compound & symmetry & method & result \\
\hline
CaPdAlGe2 & I-4m2 & r²SCAN & Ge 4p orbital occupancy per atom 3.3; centroid of the occupied Ge 4p PDOS (E$_{F}$ = 0) -3.69 eV \\
BTe & R-3m & r²SCAN+rVV10 & B 2p orbital occupancy per atom 2.5; Te 5s orbital occupancy per atom 1.6; centroid of the occupied Te 5s PDOS (E$_{VBM}$ = 0) -11.60 eV; Te 5p orbital occupancy per atom 3.8; centroid of the occupied Te 5p PDOS (E$_{VBM}$ = 0) -3.60 eV \\
cubic CsSrCl3 & Pm-3m & r²SCAN+rVV10 & Cs 5p orbital occupancy per atom 6.0; centroid of the occupied Cs 5p PDOS (E$_{VBM}$ = 0) -6.12 eV; Cl 3p orbital occupancy per atom 5.8; centroid of the occupied Cl 3p PDOS (E$_{VBM}$ = 0) -0.76 eV \\
VLaSi$_{3}$ & P6$_{3}$/mmc & r²SCAN & Si 3p orbital occupancy per atom 2.8; centroid of the occupied Si 3p PDOS (E$_{F}$ = 0) -3.21 eV \\